Calculations on indium substituting for silicon (In_Si) (site 2 of 5) in Si5 Sn1 [Cmc2_1, orthorhombic] (1 in 30) with r²SCAN+SOC yield a substitution energy of 0.73 eV.
Calculations on arsenic substituting for tellurium (As_Te) in Cs6 O1 Te2 [Fm-3m, cubic] (25% As) with r2SCAN (remark: doubtful: the run may have ended in a false, metastable or unconverged electronic or spin state) yield an a of 11.52 Å, an average distance from the impurity site to the 12 nearest atoms of 4.060 Å and an atomic volume change ΔΩ/Ω0 of -1.365 %.
Calculations on the neutral oxygen self-interstitial (O_i) in Cs1 Ir1 O4 Rb2 [I-4m2, tetragonal] (32-atom cell) with r2SCAN yield a total magnetization of the cell of 8 Bohr magnetons and a largest atomic spin magnetic moment of 0.779 Bohr magnetons.
With r2SCAN, we obtain for C1 Ge1 Ru2 Y1 [Cmcm, orthorhombic] a DOS within ~0.4 eV of EF of 0.570 states/eV per atom.
Calculations on ordered Cd0.8Zn0.2S0.2Te0.8 [Cm, monoclinic] with vdW-DF3-opt2 yield a calculated HOMO-LUMO energy gap ΔEHL of 0.191 eV.
With rVV10, we obtain for Ni2Nb4S8Te3Se [P1] an atomic volume of 21.7 A^3/atom.
With r²SCAN+D3(BJ), we obtain for a 2D sheet of Bi1 Sb1 Se1 Te2 [Cm, monoclinic] (2 layers) an average electron effective mass of 0.10 m_e.
Calculations on tellurium substituting for tin (Te_Sn) in stannite Cu2CdSnS4 [I-42m, tetragonal] (1 in 4) with HSE06 (remark: doubtful: it includes the strain energy of another functional's geometry) yield a substitution energy of 2.90 eV.
With MS0, we obtain for Au2 Ba1 S4 Sn1 [I222, orthorhombic] a hole effective mass mh* harmonically averaged over directions of 0.683 m_e.
Calculations on a neutral Ge vacancy in Ti6IrGe2 [P-62m] (27-atom cell) with PBEsol yield a DOS within ~0.4 eV of EF of 1.169 states/eV per atom.
Calculations on a (11-20) slab of 2H-BaNiO3 [P6_3/mmc, hexagonal] (5.6 Å film) with HSE06 yield an average nearest-neighbor distance of 1.987 Å, a slab thickness between the outermost nuclei of 4.705 Å and a minimum interatomic distance of 1.808 Å.
With TASK, we obtain for bromine substituting for selenium (Br_Se) (next to 3 Bi) in a sheet of Bi2 Ge2 Se5 (20% Br) (remark: doubtful) a vacuum work function of 3.96 eV.